{"compound": "Q³ α-cristobalite SiO2(101) surface (4.9 SiOH nm⁻²)", "system": "band of the Si-O stretch of OH bonded to Hf and Si (one mode per cell) at the reacting site before the step O-HfCl3* + NH3 → O-HfCl2(NH2)* + HCl (earlier: HfCl4 binds at O-H and loses Cl as HCl), 1.6 nm² surface cell", "method": "r2SCAN+rVV10", "average length of the bonds undergoing the stretching vibration [Å]": 1.675, "Cartesian interatomic force constant along the bond [eV/Å²]": 18.7}